Calculated properties

Calculations on an ordered monolayer of the phosphonic acid C11H26NO3P (R-PO(OH)2 → RPO3H* + ½ H2, R = 11-aminoundecyl) on bare Al(111) (3.63 molecules per nm², 1 per cell) with rev-vdW-DF2 (remark: not checked against measurements; a thicker slab binds a little more weakly) yield a grafting energy per molecule from the vapour onto the ungrafted surface (favourable when negative) of -3.44 eV and an area-normalized reaction energy with respect to the uncoated substrate and the vapor (negative values favorable) of -12.5 eV/nm².
With rev-vdW-DF2, we obtain for an ordered monolayer of the amine C4H11N (R-NH2 → RNH2*, R = butyl) on pristine Ag(111) (surface density 5.56 molecules per nm², 2 in each cell) (remark: not checked against measurements; not every molecule is bonded to the surface) a grafting energy per molecule from the vapour onto the ungrafted surface (favourable when negative) of -0.81 eV and an area-normalized reaction energy with respect to the uncoated substrate and the vapor (negative values favorable) of -4.5 eV/nm².
Calculations on an ordered monolayer of the thiol C8H18S (R-SH → RS* + ½ H2, R = octyl) on bare CoSi2(111), ending in a Si-Co-Si trilayer (surface density 5.47 molecules per nm², 2 in each cell) with r2SCAN+rVV10 on rev-vdW-DF2 geometries (remark: not checked against measurements) yield a grafting energy per molecule from the vapour onto the ungrafted surface (favourable when negative) of -1.46 eV and a work function of the surface without the monolayer of 5.34 eV.
Calculations on an ordered monolayer of the alkyne C8H6 (R-C≡CH → RCC* + ½ H2, R = phenyl) on pristine Pt(111) (surface density 4.28 molecules per nm², 2 in each cell) with rev-vdW-DF2 (remark: not checked against measurements) yield a grafting energy per molecule from the vapour onto the ungrafted surface (favourable when negative) of -1.63 eV, an area-normalized reaction energy with respect to the uncoated substrate and the vapor (negative values favorable) of -7.0 eV/nm² and a work function of the surface without the monolayer of 5.98 eV.
With BEEF-vdW on rev-vdW-DF2 geometries, we obtain for an ordered monolayer of the carboxylic acid C5H10O2 (R-COOH → RCOO* + ½ H2, R = butyl) on pristine Ti(0001) (surface density 3.85 molecules per nm², 2 in each cell) (remark: not checked against measurements; r2SCAN+rVV10's magnetism here may be an artefact; a carboxylate has bent over, and binds through its carbon too; without spin, though the layer may be magnetic) a grafting energy per molecule from the vapour onto the ungrafted surface (favourable when negative) of -4.59 eV.
Calculations on an ordered monolayer of the carboxylic acid C7HF5O2 (R-COOH → RCOO* + ½ H2, R = pentafluorophenyl) on pristine Ta(110) (surface density 4.35 molecules per nm², 2 in each cell) with BEEF-vdW on rev-vdW-DF2 geometries (remark: not checked against measurements; a carboxylate has bent over, and binds through its carbon too) yield a grafting energy per molecule from the vapour onto the ungrafted surface (favourable when negative) of -3.01 eV.
Calculations on an ordered monolayer of the aminosilane C14H16F17NSi (O-H* + R-SiMe2(NMe2) → O-SiMe2R* + HNMe2, R = 1H,1H,2H,2H-perfluorodecyl) on Si(111), with one OH on each top Si atom (surface density 2.23 molecules per nm², 2 in each cell) with rev-vdW-DF2 (remark: not checked against measurements) yield a grafting energy per molecule from the vapour onto the ungrafted surface (favourable when negative) of -1.42 eV and an area-normalized reaction energy with respect to the uncoated substrate and the vapor (negative values favorable) of -3.2 eV/nm².
Calculations on an ordered monolayer of the carboxylic acid C7H6O2 (R-COOH → RCOO* + ½ H2, R = phenyl) on clean RuAl(110) surface (surface density 3.19 molecules per nm², 2 in each cell) with r2SCAN+rVV10 on rev-vdW-DF2 geometries (remark: not checked against measurements; r2SCAN+rVV10's magnetism here may be an artefact; a carboxylate has bent over, and binds through its carbon too; a ring has leant over, and binds through its carbons) yield a grafting energy per molecule from the vapour onto the ungrafted surface (favourable when negative) of -1.95 eV.
With optB88-vdW on rev-vdW-DF2 geometries, we obtain for an ordered monolayer of the phosphonic acid C6H2F5O3P (R-PO(OH)2 → RPO3H* + H*, R = pentafluorophenyl, H* on a surface anion) on bare (0001)-oriented α-Al2O3 substrate (surface density 3.41 molecules per nm², 2 in each cell) (remark: not checked against measurements; protons moved, so the layer isn't quite the equation's product; includes a rearrangement of the surface) a grafting energy per molecule from the vapour onto the ungrafted surface (favourable when negative) of -4.38 eV.
Calculations on an ordered monolayer of the sulfonic acid C12H26O3S (R-SO3H → RSO3* + H*, R = dodecyl, H* on a surface anion) on clean AlN(10-10) surface (surface density 3.24 molecules per nm², 1 in each cell) with rev-vdW-DF2 (remark: not checked against measurements) yield a grafting energy per molecule from the vapour onto the ungrafted surface (favourable when negative) of -5.84 eV and an area-normalized reaction energy with respect to the uncoated substrate and the vapor (negative values favorable) of -18.9 eV/nm².
With r2SCAN+rVV10 on rev-vdW-DF2 geometries, we obtain for an ordered monolayer of the alcohol C8H18O (R-OH → RO* + H*, R = octyl, H* on a surface anion) on bare rutile TiO2(110) (2.61 molecules per nm², 1 per cell) (remark: not checked against measurements; sensitive to the slab's thickness) a grafting energy per molecule from the vapour onto the ungrafted surface (favourable when negative) of -1.82 eV.
Calculations on an ordered monolayer of the carboxylic acid C8H8O2 (R-COOH → RCOO* + ½ H2, R = benzyl) on pristine Mo(110) (surface density 4.09 molecules per nm², 2 in each cell) with BEEF-vdW on rev-vdW-DF2 geometries (remark: not checked against measurements; a carboxylate has bent over, and binds through its carbon too) yield a grafting energy per molecule from the vapour onto the ungrafted surface (favourable when negative) of -2.09 eV.
With r2SCAN+rVV10 on rev-vdW-DF2 geometries, we obtain for an ordered monolayer of the phosphonic acid C11H23O3P (R-PO(OH)2 → RPO3H* + H*, R = undec-10-enyl, H* on a surface anion) on bare wurtzite ZnO(10-10) (2.98 molecules per nm², 1 per cell) (remark: not checked against measurements) a grafting energy per molecule from the vapour onto the ungrafted surface (favourable when negative) of -4.24 eV.
With optB88-vdW on rev-vdW-DF2 geometries, we obtain for an ordered monolayer of the carboxylic acid C7H6O2 (R-COOH → RCOO* + H*, R = phenyl, H* on a surface anion) on bare tetragonal SrTiO3(001), SrO-ended (surface density 4.95 molecules per nm², 3 in each cell) (remark: not checked against measurements) a grafting energy per molecule from the vapour onto the ungrafted surface (favourable when negative) of -2.53 eV.
With r2SCAN+rVV10 on rev-vdW-DF2 geometries, we obtain for an ordered monolayer of the carboxylic acid C11H5F17O2 (R-COOH → RCOO* + ½ H2, R = 1H,1H,2H,2H-perfluorodecyl) on pristine Au(111) (surface density 2.75 molecules per nm², 1 in each cell) (remark: not checked against measurements; without the herringbone reconstruction) a grafting energy per molecule from the vapour onto the ungrafted surface (favourable when negative) of -0.60 eV and a work function of the surface without the monolayer of 5.28 eV.
Calculations on an ordered monolayer of the carboxylic acid C9H18O2 (R-COOH → RCOO* + ½ H2, R = octyl) on pristine Ir(111) (surface density 4.49 molecules per nm², 2 in each cell) with r2SCAN+rVV10 on rev-vdW-DF2 geometries (remark: not checked against measurements; a thicker slab probably binds a little more strongly) yield a grafting energy per molecule from the vapour onto the ungrafted surface (favourable when negative) of -1.51 eV.